DFT results

ordered PtGe<sub>0.5</sub>Si<sub>0.5</sub> (Pm, #6) / r²SCAN / length of lattice vector a 8.320 Å / unit cell dimension b 3.644 Å / c-axis lattice parameter 8.331 Å
ordered Hf<sub>0.5</sub>Zr<sub>0.5</sub>SeTe (C2/m, #12), two-dimensional crystal, 1-layer / LDA (remark: doubtful) / D(E) averaged from about 0.2 eV below to about 0.2 eV above E<sub>F</sub> 0.198 states/eV per atom
CaB<sub>6</sub> (calcium hexaboride) (Pm-3m, #221), (110) facet, film thickness 8.8 Å / LDA / workfunction 5.26 eV; vs measured: CaB6 (Pm-3m): work function = 2.86 eV (Richardson constant 2.6 A/cm2K2)
FeCu (P4/mmm, #123), (110) facet, film thickness 5.2 Å / GGA-PBE / workfunction 4.22 eV
InGa<sub>5</sub>N<sub>6</sub> (P3m1, #156), Si<sub>Ga</sub> defect (site 1 of 5), on 1 of 15 sublattice sites / r²SCAN / length of lattice vector a 3.230 Å / c-axis lattice parameter 16.00 Å / average distance from the dopant site to its 4 nearest neighbors 1.789 Å / relative variation of the volume per atom -0.392 %
Cd<sub>2</sub>HgS<sub>2</sub>Se (P3m1, #156), (11-20) facet, film thickness 8.5 Å / GLLB-SC / computed band gap E<sub>g</sub> 2.29 eV
SrPbGeO<sub>4</sub> (P2<sub>1</sub>2<sub>1</sub>2<sub>1</sub>, #19), F<sub>O</sub> defect (site 1 of 4), on 1 of 16 sublattice sites / mBJ / computed widest gap in the density of states around E<sub>F</sub> 1.959 eV / computed energy gap between occupied and unoccupied states 0.000 eV
CoGe (Pm-3m) / GGA-PBEsol / atomic volume 12.0 Å³ per atom